{"compound": "tetragonal C3HfTa2", "space_group": "I4/mmm, #139", "system": "B substituting for C (next to 4 Hf and 2 Ta), 1 of 15 replaced", "method": "GGA-PBE", "DOS within ~0.4 eV of E_F [states/eV per atom]": 0.292}
{"compound": "trigonal MoS2Se2Ti", "space_group": "P3m1, #156", "system": "neutral S-on-Se antisite (next to 3 Ti), cell size N_atoms = 24", "method": "DFT-LDA", "remark": "doubtful", "DOS within ~0.4 eV of E_F [states/eV per atom]": 0.265}
{"compound": "tetragonal AsLaPPd2", "space_group": "I4mm, #107", "method": "LAK", "DOS within ~0.4 eV of E_F [states/eV per atom]": 0.296}
{"compound": "monoclinic MoO8TiW2", "space_group": "Cm, #8", "system": "N substituting for O (site 6 of 8), 4.17% N-doped", "method": "r²SCAN+rVV10", "DOS within ~0.4 eV of E_F [states/eV per atom]": 0.228}
{"compound": "monoclinic GeSi7Ti2V2", "space_group": "C2, #5", "method": "DFT-LDA", "DOS within ~0.4 eV of E_F [states/eV per atom]": 0.379}
{"compound": "cubic As3Ga4N", "space_group": "P-43m, #215", "system": "Se substituting for As, 1 of 12 replaced", "method": "GGA-PBEsol", "DOS within ~0.4 eV of E_F [states/eV per atom]": 0.080}
{"compound": "trigonal ordered Hf0.5Zr0.5N", "space_group": "P-3m1, #164", "system": "neutral Hf vacancy, cell size N_atoms = 32", "method": "r²SCAN", "DOS within ~0.4 eV of E_F [states/eV per atom]": 0.256}
{"compound": "FeCo2NiB2", "space_group": "Cm", "method": "r²SCAN", "DOS within ~0.4 eV of E_F [states/eV per atom]": 0.676, "spin polarisation near the Fermi level [%]": -61.99, "maximum local spin moment [μB]": 2.468}
{"compound": "trigonal CNNbTa", "space_group": "P3m1, #156", "method": "GGA-PBE", "DOS within ~0.4 eV of E_F [states/eV per atom]": 0.508}
{"compound": "NbMoSe3Te", "space_group": "P3m1", "method": "DFT-LDA", "DOS within ~0.4 eV of E_F [states/eV per atom]": 0.464}
{"compound": "tetragonal N3Ti2V", "space_group": "I4/mmm, #139", "system": "Fe substituting for vanadium, 1 of 5 replaced", "method": "vdW-DF-C09", "DOS within ~0.4 eV of E_F [states/eV per atom]": 0.507, "spin polarisation near the Fermi level [%]": -0.96, "cell spin magnetic moment [μB]": 5.215, "maximum local spin moment [μB]": 2.913}
{"compound": "face-centered cubic Ir", "method": "WC", "DOS within ~0.4 eV of E_F [states/eV per atom]": 0.936}
{"compound": "orthorhombic As2LaNi2", "space_group": "Cmme, #67", "method": "AM05", "DOS within ~0.4 eV of E_F [states/eV per atom]": 0.484}
{"compound": "trigonal MoNbSSe3", "space_group": "P3m1, #156", "method": "GGA-PBEsol", "remark": "doubtful", "DOS within ~0.4 eV of E_F [states/eV per atom]": 0.415}
{"compound": "TaTi3Si4", "space_group": "Pmmm", "system": "As substituting for Si (site 2 of 2), 6.25% As", "method": "GGA-PBE", "DOS within ~0.4 eV of E_F [states/eV per atom]": 0.605}
{"compound": "PtPdCd2", "space_group": "C2/m", "system": "neutral Cd vacancy, 36-atom cell", "method": "GGA-PBE", "DOS within ~0.4 eV of E_F [states/eV per atom]": 0.477}
{"compound": "trigonal C3Ta2Zr", "space_group": "P-3m1, #164", "method": "GGA-PBEsol", "DOS within ~0.4 eV of E_F [states/eV per atom]": 0.301}
{"compound": "δ-AuSn", "space_group": "P6_3/mmc, #194", "method": "PW91", "DOS within ~0.4 eV of E_F [states/eV per atom]": 0.355}
{"compound": "monoclinic ordered Ga0.5Al0.5", "space_group": "C2/m, #12", "system": "neutral Ga vacancy, cell size N_atoms = 36", "method": "GGA-PBEsol", "DOS within ~0.4 eV of E_F [states/eV per atom]": 0.401}
{"compound": "CeCu2Ge2", "space_group": "I4/mmm", "system": "Ga substituting for Ge, 1 in 10", "method": "GGA-PBE", "remark": "doubtful", "DOS within ~0.4 eV of E_F [states/eV per atom]": 1.218, "spin polarisation near the Fermi level [%]": 53.68}
{"compound": "cubic AlMo6Si", "space_group": "Pm-3, #200", "system": "neutral Mo-on-Al antisite, cell size N_atoms = 32", "method": "GGA-PBE", "DOS within ~0.4 eV of E_F [states/eV per atom]": 0.583}
{"compound": "trigonal Al6AsNSb4", "space_group": "P3m1, #156", "method": "LAK", "DOS within ~0.4 eV of E_F [states/eV per atom]": 0.089}
{"compound": "PtPd4", "space_group": "R-3m", "system": "neutral Pt-on-Pd antisite (next to 9 Pd and 3 Pt), 35-atom cell", "method": "GGA-PBEsol", "remark": "doubtful", "DOS within ~0.4 eV of E_F [states/eV per atom]": 1.579}
{"compound": "orthorhombic B2Os", "space_group": "Pmmn, #59", "system": "C substituting for B, 6.25% C-doped", "method": "GGA-PBEsol", "DOS within ~0.4 eV of E_F [states/eV per atom]": 0.255}
{"compound": "NiAs-type BiPt", "space_group": "P6_3/mmc, #194", "system": "neutral Bi interstitial, cell size N_atoms = 32", "method": "GGA-PBEsol", "DOS within ~0.4 eV of E_F [states/eV per atom]": 0.476}
{"compound": "orthorhombic ordered Zr0.25Ti0.75Si2", "space_group": "C222, #21", "system": "neutral Ti vacancy (10-fold site), cell size N_atoms = 36", "method": "GGA-PBEsol", "DOS within ~0.4 eV of E_F [states/eV per atom]": 0.408}
{"compound": "D019 Fe3Ga", "space_group": "P63/mmc", "experiment": "Fe3Ga (Fm-3m): ordered moment = 1.5 μB (for Fe, 298 K, site A)", "method": "GGA-PBEsol", "DOS within ~0.4 eV of E_F [states/eV per atom]": 0.771, "spin polarisation near the Fermi level [%]": -9.09, "maximum local spin moment [μB]": 2.140}
{"compound": "tetragonal HfPd2", "space_group": "I4/mmm, #139", "system": "biaxially strained by +2.4% in the (001) plane", "method": "GGA-PBE", "DOS within ~0.4 eV of E_F [states/eV per atom]": 0.552}
{"compound": "ZrNbMo2S8", "space_group": "P3m1", "method": "PBE+D3(BJ)", "DOS within ~0.4 eV of E_F [states/eV per atom]": 0.282}
{"compound": "A15 Mo3Al", "space_group": "Pm-3n", "system": "Mn substituting for Al, 25% Mn", "method": "SCAN", "DOS within ~0.4 eV of E_F [states/eV per atom]": 0.514, "spin polarisation near the Fermi level [%]": 13.68, "cell spin magnetic moment [μB]": 3.998, "maximum local spin moment [μB]": 3.448}
{"compound": "tetragonal Pt2Si", "space_group": "I4/mmm, #139", "system": "neutral Si-on-Pt antisite, cell size N_atoms = 24", "method": "GGA-PBE", "DOS within ~0.4 eV of E_F [states/eV per atom]": 0.365}
{"compound": "tetragonal H2MgNi", "space_group": "P4/mmm, #123", "system": "Zn substituting for Ni, with 25% zinc and +1% equibiaxial strain parallel to (001) in the ordered crystal's frame", "method": "LAK", "DOS within ~0.4 eV of E_F [states/eV per atom]": 0.173}